Calculated properties

* yttrium iridium germanide Y4Ir3Ge in Pmm2, orthorhombic: DFT (r2SCAN) CIELAB lightness L* 80, color coordinate a* 1, CIELAB b* 0.00, colour coordinate C* (CIELAB) 1
* intermetallic ScRhGa in Pnma, orthorhombic: DFT (r2SCAN) CIELAB lightness L* 77, color coordinate a* 1, CIELAB b* 0.00, colour coordinate C* (CIELAB) 1
* intermetallic Zn5In in P4/mmm, tetragonal: DFT (r2SCAN) CIELAB lightness L* 93, color coordinate a* 0.00, CIELAB b* -3, colour coordinate C* (CIELAB) 3
* barium copper arsenide BaCu2As2 in P4/mmm, tetragonal: DFT (r2SCAN) CIELAB lightness L* 62, color coordinate a* -2, CIELAB b* -4, colour coordinate C* (CIELAB) 5
* intermetallic Fe2PdAu in P4/mmm, tetragonal: DFT (r2SCAN) CIELAB lightness L* 82, color coordinate a* 2, CIELAB b* 9, colour coordinate C* (CIELAB) 9
* ytterbium cadmium germanide Yb2CdGe2 in P4/mbm, tetragonal: DFT (r2SCAN) CIELAB lightness L* 71, color coordinate a* 7, CIELAB b* -3, colour coordinate C* (CIELAB) 8
* intermetallic LaCoGa2 in Cmcm, orthorhombic: DFT (r2SCAN) CIELAB lightness L* 78, color coordinate a* -2, CIELAB b* 3, colour coordinate C* (CIELAB) 3
* NbSe2S in P21/m: r2SCAN+rVV10 CIELAB lightness L* 69, color coordinate a* 1, CIELAB b* 9, colour coordinate C* (CIELAB) 9
* intermetallic HfMnRu2 in P4/mmm, tetragonal: DFT (r2SCAN) CIELAB lightness L* 76, color coordinate a* 1, CIELAB b* -1, colour coordinate C* (CIELAB) 2
* BaP5 in P21/m: r2SCAN+rVV10 CIELAB lightness L* 61, color coordinate a* -2, CIELAB b* -3, colour coordinate C* (CIELAB) 4
* intermetallic Zr4FeRh in I422, tetragonal: DFT (r2SCAN) CIELAB lightness L* 81, color coordinate a* 1, CIELAB b* 5, colour coordinate C* (CIELAB) 5
* intermetallic Mg3Pt3In in R-3m, rhombohedral: DFT (r2SCAN) CIELAB lightness L* 83, color coordinate a* -1, CIELAB b* 9, colour coordinate C* (CIELAB) 9